Calculated properties

| compound | system | functional | remark | E_t − E_v (0/-2), a-InGa3Zn2O8 [eV] | depth of the (0/-2) defect level below the conduction band edge of amorphous InGa3Zn2O8 [eV] | E_t − E_v (0/-2), a-HfO2 [eV] | depth of the (0/-2) defect level below the conduction band edge of amorphous HfO2 [eV] |
|---|---|---|---|---|---|---|---|
| oxygen interstitial near the heterointerface of an amorphous HfO2 film on amorphous InGa3Zn2O8 | 0.3 Å into the amorphous InGa3Zn2O8 from interface 1, bonded to 1 O + 2 Zn at charge +1, bonded to 2 Hf + 2 Zn at charge -2 | HSE | one site in one model; the glass itself may hold the carrier; includes a wider rearrangement of the stack; this method missed its lab check | 1.94 | 0.92 | 1.38 | 4.17 |